## ZrSi₂ (zirconium disilicide) in Cmcm, orthorhombic, potassium diffusion by exchange with a vacancy, on Si's site, paired with a Si vacancy, axes c < a < b
DFT-r2SCAN results
Bader charge of K (in the lowest state): 0.56 e
magnetic moment of K (in the lowest state): 0 μB
relaxation volume (in the lowest state): 10.2 Å³
shortest K-Zr distance (in the lowest state): 2.76 Å
shortest K-Si distance (in the lowest state): 2.99 Å

## MoC in P-6m2, K on Mo's site
DFT-r2SCAN results
Bader charge of K: 0.57 e
magnetic moment of K: 0 μB
relaxation volume: 9.5 Å³
shortest K-C distance: 2.42 Å
shortest K-Mo distance: 2.83 Å

## Ir (iridium) in Fm3̄m, cubic, substitutional potassium atom (KIr)
DFT-r2SCAN results
Bader charge of K: 0.54 e
magnetic moment of K: 0 μB
relaxation volume: 7.2 Å³
shortest K-Ir distance: 2.79 Å

## excess K atom in non-crystalline Ru₇₀Ta₃₀, inserted into the largest voids, then relaxed, average over sites
DFT-r2SCAN results
remark: a learned potential made the glass
Bader charge of K (at the easiest hop's saddle): 0.53 e
Bader volume of K (at the easiest hop's saddle): 13.7 Å³
magnetic moment of K (at the easiest hop's saddle): 0 μB
distance from K to its nearest atom (at the easiest hop's saddle): 2.63 Å